Calculated properties

With r²SCAN+rVV10, we obtain for Se2Ta (space group P-6m2) a density of electronic states g(E) within roughly 0.4 eV on either side of the Fermi level of 0.636 states/eV per atom. With DFT (r2SCAN), we obtain for O8Ti3W (space group Immm) (remark: doubtful: the average over energy may be far from the value at the Fermi level itself, and can even change the other way) a density of electronic states g(E) within roughly 0.4 eV on either side of the Fermi level of 0.378 states/eV per atom.